First-principles data

We ran r2SCAN+rVV10//rev-vdW-DF2 on CH<sub>3</sub>CH<sub>2</sub>NCH<sub>2</sub> on the Al-terminated (10-11) surface of Ni<sub>2</sub>Al<sub>3</sub> (remark: the same calculation in rev-vdW-DF2 missed its lab check) and found that its ΔE<sub>ads</sub> (negative for stable adsorption) is -2.72 eV and its formation energy E<sub>f</sub> with respect to gaseous CH<sub>4</sub>, NH<sub>3</sub> and H<sub>2</sub> is 1.41 eV.
We ran RPBE//rev-vdW-DF2 on Mo(C6H6)2 adsorbed on Si-terminated tetragonal MoSi2(112) precovered with 15.7 Si per nm² (1.65 nm² cell) (remark: the same calculation in rev-vdW-DF2 missed its lab check on clean surfaces; the search may have missed a lower arrangement of the layer; the layer is metastable) and found that its ΔE<sub>ads</sub> (negative for stable adsorption) is -0.07 eV.
When NH<sub>3</sub> adsorbed on ethylbenzene-precovered Mo(321) (1.2 PhEt/nm²) (1.67 nm² cell, PhEt: ethylbenzene) is calculated with r2SCAN+rVV10//rev-vdW-DF2 (remark: the same calculation in rev-vdW-DF2 missed its lab check on clean surfaces), the ΔE<sub>ads</sub> (negative for stable adsorption) is -1.10 eV.
We ran vdW-DF2 on O<sub>3</sub> on clean ZrN(100) (not dissociated, surface concentration 0.73E14 cm-2) (remark: the same calculation in r2SCAN+rVV10 missed its lab check; at best metastable, as a reacted form is lower in r2SCAN+rVV10) and found that its binding energy to the surface (negative if bound) is -5.69 eV.
We ran optB88-vdW//rev-vdW-DF2 on Al(dmap)(CH3)2 adsorbed on Al/Cu-terminated η2-CuAl(001) (axes b < c < a) (dmap: 1-dimethylamino-2-propoxide) (remark: the same calculation in rev-vdW-DF2 missed its lab check) and found that its ΔE<sub>ads</sub> (negative for stable adsorption) is -1.99 eV and its ΔE<sub>f</sub> (vs. Al(s), CH<sub>4</sub>(g), H<sub>2</sub>O(g), NH<sub>3</sub>(g), H<sub>2</sub>(g)) is 1.92 eV.
We ran optB88-vdW//rev-vdW-DF2 on Ni(tmeda)Cl2 adsorbed on Ni/Si-terminated NiSi(111) precovered with 5.2 CH3 per nm² (1.54 nm² cell, tmeda: tetramethylethylenediamine) (remark: the same calculation in rev-vdW-DF2 missed its lab check on clean surfaces) and found that its ΔE<sub>ads</sub> (negative for stable adsorption) is -0.82 eV.
We ran RPBE-D3//r2SCAN+rVV10 on SrO-terminated tetragonal SrTiO<sub>3</sub>(001), hydroxylated with 3.3 two-Sr-bridging OH and 3.3 lattice OH per nm², with WF<sub>6</sub> adsorbed (not dissociated, surface concentration 0.83E14 cm-2) (remark: not checked against measurements; the real surface's reconstruction is left out; the surface is metastable, as it has a lower form; a bond of the surface opens) and found that its binding energy to the surface (negative if bound) is -2.37 eV.
We ran optB88-vdW//rev-vdW-DF2 on TaBr<sub>5</sub>* on TaSi<sub>2</sub>(10-12) (Si-terminated) with 13.8 H per nm² pre-adsorbed (supercell area of 1.53 nm²) (remark: the same calculation in rev-vdW-DF2 missed its lab check on clean surfaces; it may split as it lands) and found that its ΔE<sub>ads</sub> (negative for stable adsorption) is -1.25 eV.
We ran RPBE//rev-vdW-DF2 on CH3OH adsorbed on Ir(100) (remark: the same calculation in rev-vdW-DF2 missed its lab check) and found that its ΔE<sub>ads</sub> (negative for stable adsorption) is -0.13 eV and its formation energy E<sub>f</sub> with respect to gaseous CH<sub>4</sub>, H<sub>2</sub>O and H<sub>2</sub> is 1.16 eV.
When MoO2Cl2 adsorbed on Si-terminated Mo3Si(110) precovered with 3.7 N(CH3)2 per nm² (1.35 nm² cell) is calculated with rev-vdW-DF2 (remark: this method missed its lab check on clean surfaces; the layer rearranges into a higher form than its reference, and a lower one may exist; the search may have missed a lower arrangement of the layer), the ΔE<sub>ads</sub> (negative for stable adsorption) is -2.53 eV.
We ran RPBE//rev-vdW-DF2 on AlBr<sub>3</sub> on aluminum-terminated D0₂₃-structured ZrAl<sub>3</sub>(110) (remark: the same calculation in rev-vdW-DF2 missed its lab check) and found that its ΔE<sub>ads</sub> (negative for stable adsorption) is -1.45 eV and its formation energy relative to Al(s), HBr(g) and H<sub>2</sub>(g) is -4.36 eV.
When HI precursor or reactant on an unpassivated monoclinic ZrO<sub>2</sub>(-111) surface (not dissociated, surface concentration 0.75E14 cm-2) is calculated with RPBE-D3//r2SCAN+rVV10 (remark: not checked against measurements; at best metastable, as a reacted form is lower in r2SCAN+rVV10), the binding energy to the surface (negative if bound) is -0.40 eV.
When EtOH adsorbed on AlN(10-10), with one F on each top Al and one H on each top N (not dissociated, surface concentration 1.08E14 cm-2) is calculated with RPBE-D3//r2SCAN+rVV10 (remark: not checked against measurements), the binding energy to the surface (negative if bound) is -0.75 eV.
We ran RPBE-D3//r2SCAN+rVV10 on AlMe2(OiPr) adsorbed on bare β-Si3N4(0001) (not dissociated, surface concentration 0.67E14 cm-2) (remark: not checked against measurements; counts from the monomer, though the vapour can be largely dimers; the surface is metastable, as it has a lower form; at best metastable, as a reacted form is lower in r2SCAN+rVV10) and found that its binding energy to the surface (negative if bound) is -4.61 eV.
When pyridine adsorbed on Ge(111), with one Cl on each top Ge atom (not dissociated, surface concentration 0.80E14 cm-2) is calculated with RPBE-D3//r2SCAN+rVV10 (remark: not checked against measurements), the binding energy to the surface (negative if bound) is -0.29 eV.
We ran r2SCAN+rVV10 on HfCp(NMe2)3 adsorbed on bare TiN(111), ending in Ti (not dissociated, surface concentration 0.68E14 cm-2) (remark: this method missed its lab check; partly dissociated, with a bond stretched by over 18%; may include a change of the slab's magnetic state; the slab's magnetism is unchecked; the slab's magnetism is probably much exaggerated; at best metastable, as a reacted form is lower in r2SCAN+rVV10) and found that its binding energy to the surface (negative if bound) is -4.98 eV.
When SiH3Cl adsorbed on Si-terminated NbSi2(10-12) precovered with 7.8 CH3 per nm² (1.53 nm² cell) is calculated with optB88-vdW//rev-vdW-DF2 (remark: the same calculation in rev-vdW-DF2 missed its lab check on clean surfaces; the surface itself rearranges; the layer rearranges into a higher form than its reference, and a lower one may exist; may include a further rebuilding of the surface), the ΔE<sub>ads</sub> (negative for stable adsorption) is -0.16 eV.
We ran r2SCAN+rVV10 on SiMe2(NMe2)2 adsorbed on bare monoclinic HfO2(001) (not dissociated, surface concentration 0.95E14 cm-2) (remark: not checked against measurements; the surface is metastable, as it has a lower form; a bond of the surface opens) and found that its binding energy to the surface (negative if bound) is -2.08 eV.
When Me3SiCl/Cu(110) (clean surface) (not dissociated, surface concentration 0.93E14 cm-2) is calculated with vdW-DF2 (remark: the same calculation in r2SCAN+rVV10 missed its lab check), the binding energy to the surface (negative if bound) is -0.44 eV.
We ran optB88-vdW//rev-vdW-DF2 on RhH(PF<sub>3</sub>)<sub>4</sub>* on H-precovered Rh(111), 7.6 H nm⁻² (supercell area of 1.57 nm²) (remark: the same calculation in rev-vdW-DF2 missed its lab check on clean surfaces) and found that its ΔE<sub>ads</sub> (negative for stable adsorption) is -1.55 eV.
When CH<sub>3</sub>* on Cl-precovered Ru(0001), 5.9 Cl nm⁻² (supercell area of 1.02 nm²) is calculated with r2SCAN+rVV10//rev-vdW-DF2 (remark: the same calculation in rev-vdW-DF2 missed its lab check on clean surfaces), the ΔE<sub>ads</sub> (negative for stable adsorption) is -1.98 eV and the coverage-induced change in adsorption energy from the clean surface (positive if weaker) is 0.49 eV.
When acetylacetone (enol) adsorbed on Pt(111), with a quarter layer of O in fcc hollows (2×2) (coverage 0.94 per nm², intact) is calculated with vdW-DF2 (remark: not checked against measurements; a bond of the surface opens), the binding energy to the surface (negative if bound) is -0.41 eV.
When AlI3 adsorbed on Al-terminated θ-CuAl2(001) precovered with 2.2 Me-amd per nm² (1.83 nm² cell, Me-amd: N,N'-dimethylacetamidinate) is calculated with r2SCAN+rVV10//rev-vdW-DF2 (remark: the same calculation in rev-vdW-DF2 missed its lab check on clean surfaces; the layer rearranges into a higher form than its reference, and a lower one may exist; the layer has a lower arrangement that the search missed), the ΔE<sub>ads</sub> (negative for stable adsorption) is -2.58 eV.
When B2H6 adsorbed on fluorinated rutile TiO2(110), with 5.2 terminal F and 5.2 bridging F per nm² (coverage 0.87 per nm², intact) is calculated with RPBE-D3//r2SCAN+rVV10 (remark: not checked against measurements; depends on the slab's thickness; the surface is metastable, as it has a lower form; at best metastable, as a reacted form is lower in r2SCAN+rVV10), the binding energy to the surface (negative if bound) is -0.22 eV.